Computed values

At the G₀W₀@r²SCAN level, ZnGaSbTe (P3m1, #156) (start: r²SCAN) shows a lowest direct QP gap from one-shot GW starting from r2SCAN of 0.91 eV and an energy of the minimum direct gap above Eg in r²SCAN-based G₀W₀ of 0.00 eV.

According to G₀W₀@r²SCAN, chalcopyrite zinc silicon phosphide (I-42d, #122) has a lowest direct QP gap from one-shot GW starting from r2SCAN of 2.12 eV and an energy of the minimum direct gap above Eg in r²SCAN-based G₀W₀ of 0.00 eV. Experimentally, ZnSiP2 (I-42d) has a smallest direct gap of 2.96 eV (chalcopyrite, 298 K, at Gamma).

At the G₀W₀@r²SCAN level, lutetium oxychloride (R-3m, #166) shows a lowest direct QP gap from one-shot GW starting from r2SCAN of 7.18 eV and an energy of the minimum direct gap above Eg in r²SCAN-based G₀W₀ of 0.20 eV.

At the G₀W₀@r²SCAN level, GeSi2O6 (I-42d, #122) shows a lowest direct QP gap from one-shot GW starting from r2SCAN of 9.03 eV and an energy of the minimum direct gap above Eg in r²SCAN-based G₀W₀ of 0.00 eV.